1. Mg2CoH6 (space group Fm-3m): r2SCAN net moment 0.07 μB/atom
2. Tl2VF5 (space group P4/mmm): r²SCAN+U net moment 0.00 μB/atom
3. La6Te2SI6 (space group P-31m): r²SCAN+rVV10 net moment 0.00 μB/atom
4. Sc2OsSn (space group P4/mmm): r2SCAN net moment 0.00 μB/atom
5. LiMnN (space group P21/c): r2SCAN net moment 0.00 μB/atom
6. K3TlO3 (space group C2/m): PBE net moment 0.00 μB/atom
7. ZnMnCr4S8 (space group F-43m): r2SCAN net moment 0.50 μB/atom
8. Mg2SnP2Te (space group P1): r²SCANh net moment 0.00 μB/atom
9. CdThBr6 (space group R3): r²SCAN+D4 net moment 0.00 μB/atom
10. Si7P3H13 (space group R3): r2SCAN net moment 0.00 μB/atom
11. KMnF4 (space group Cmc21): r²SCAN+U net moment 0.00 μB/atom
12. KAu (space group Pnma): PBE net moment 0.00 μB/atom
13. dolomite-type CaSn(BO3)2: r²SCANh net moment 0.00 μB/atom
14. antiperovskite Mn4N (space group Pm-3m): PBE net moment 0.34 μB/atom; vs measured: saturation moment per atom = 0.2 μB
15. Rb2BaOsO6 (space group Fm-3m): r2SCAN net moment 0.00 μB/atom
16. BaMnP2 (space group Imm2): r2SCAN net moment 0.00 μB/atom